Calculated properties

DD-PBE0 on HSE06 geometries run on cubic diindium trioxide, Ga-O pair (Ga_{In}–O_{i}), charge +1, spin 1/2, on the In site with 6 O at a mean 2.19 Å, about C1 symmetry, nucleus: In with 6 O at 2.13 to 2.24 Å, 4.7 Å from the atom with the most spin finished: quadrupole coupling eQVzz/h of ¹¹⁵In = -88.6 MHz, net spin on the atom (in its Voronoi cell) = 0.001 electrons